DFT results

At the DFT (PBEsol) level, LuPdAl (P-62m) shows a formation energy from the elements of -0.87 eV atom⁻¹.
At the HSE06 hybrid DFT level, WCr3Al2C2 (P3m1) (remark: doubtful: it includes the strain energy of another functional's geometry) shows a formation energy from the elements of 0.25 eV atom⁻¹.
At the SevenNet-l3i5 (machine-learned potential) level, PdZr2Ge2 (P4/mbm) shows a formation energy from the elements of -0.80 eV atom⁻¹.
At the PET-OMat-S (machine-learned potential) level, AgNiPt2 (R-3m) shows a formation energy from the elements of -0.05 eV atom⁻¹.
According to DFT (PBEsol), ZrHf2Mg (P4mm) has a formation energy from the elements of 0.02 eV atom⁻¹.
At the DFT (PBEsol) level, Ga4Pd4Y3 (Immm) shows a formation energy from the elements of -0.88 eV atom⁻¹.
At the rSCAN level, MnMgRb2F6 (P4/mmm) (remark: not the ground state; doubtful: it includes the strain energy of another functional's geometry) shows a formation energy from the elements of -3.30 eV atom⁻¹.
At the r²SCAN+SOC level, Al4Au2PtAg (P21) (remark: doubtful: it includes the strain energy of another functional's geometry) shows a formation energy from the elements of -0.49 eV atom⁻¹.